First-principles data

r²SCAN+rVV10 gives amorphous hafnium lanthanum oxide (Hf0.8La0.2O1.9) (remark: a learned potential made the glass) a density ρ of 8.653 g/cc, a Young's modulus (Y) of 136 GPa, a ⟨CN_cation⟩ of 6.55, an average distance between bonded atoms of 2.200 Å and an E_form of -3.75 eV atom⁻¹. r²SCAN+rVV10 gives amorphous silicon boron aluminum sodium oxide (B/(Si+B+Al+Na) = 0.21, Al/(Si+B+Al+Na) = 0.15, Na/(Si+B+Al+Na) = 0.05) (remark: a learned potential made the glass) a density ρ of 2.263 g/cc, a Young's modulus (Y) of 58.5 GPa, a ⟨CN_cation⟩ of 3.92, an average distance between bonded atoms of 1.674 Å and an E_form of -2.88 eV atom⁻¹. r²SCAN+rVV10 predicts that amorphous tantalum titanium oxide (Ti/(Ta+Ti) = 0.36) (remark: a learned potential made the glass) has a density ρ of 6.571 g/cc, a Young's modulus (Y) of 98.3 GPa, a ⟨CN_cation⟩ of 5.67, an average distance between bonded atoms of 1.956 Å and an E_form of -3.10 eV atom⁻¹. r²SCAN with HSE06's shift gives amorphous tin zinc gallium oxide (Sn0.78Zn0.15Ga0.07O1.815) (remark: a learned potential made the glass) a real part of the refractive index at 633 nm of 2.069.